Simulation summary

1. NiO2F in C2221, (110) surface, 4.0 Å film: DFT (PBEsol) surface energy σ 0.70 J m-2
2. In3GaN2As2 in Cm, (010) surface, 3.8 Å film: PET-OMAD-S+D3(BJ) (machine-learned potential) surface energy σ 0.77 J m-2